When an O atom (bonded to 1 In, 1 Ga and 1 Zn; 3.66 Å from the defect) at interstitial H (charge -1; as a hydroxyl; nearest metals Zn at 2.6 Å, In at 2.7 Å, Ga at 3.4 Å, Ga at 3.5 Å and Zn at 3.6 Å) in low-density non-crystalline InGaZnO₄ (mass density 5.24 g/cm³) is calculated with r2SCAN (remark: not checked against measurements; a learned potential made the glass; metals trap two of the electrons, and in HSE06 such forms are almost never as stable as charge +1; includes a lasting rearrangement of the glass; without the cell's charged background, about 0.2 eV higher per unit of positive charge; with the core hole its sign may differ), the O 1s XPS binding energy shift (initial-state approximation) referenced to the mean of all O sites in the defect-free film is 0.37 eV and the O 1s BE shift (initial state only, same atom, defective minus pristine) is 0.43 eV. When an intermediate of the gas-phase silylation Cu(dmap)2 + SiHCl3 → Cu(SiCl3)(dmap) + Hdmap (doublet, whose only reacting bonds are the old Cu-O and the new H-O; Hdmap: 1-dimethylamino-2-propanol, dmap: 1-dimethylamino-2-propoxide) is calculated with ωB97X-D3(BJ), the separation of the hydrogen and oxygen atoms between which the reaction forms a bond is 1.02 Å and the bond order (Mayer) of the H–O bond formed on going from reactants to products is 0.76.